Computed values

With DFT (LDA), we obtain for K3NaC4N4 (Fmm2) (remark: doubtful: it includes the strain energy of another functional's geometry) an energy of mixing from NaCN and KCN in the Pmmn structure of 9.316 meV/atom.